r²SCAN+rVV10 predicts that a top Hf atom (originally bonded to 5 O) carrying 3 CH3COO (the surface has 3 H on its O atoms) on amorphous HfO2 at zero adsorbate coverage (A = 1.19 nm² per surface cell) (remark: a state may be metastable; one patch of a glass that a learned potential made) has a Bader charge of the Hf atom of 2.78 e, a total Bader charge of the ligands of -2.23 e, an outward displacement of the Hf atom of 0.57 Å, a length of the Hf atom's shortest bond to the surface of 2.01 Å and a number of the Hf atom's remaining bonds to the surface of 5.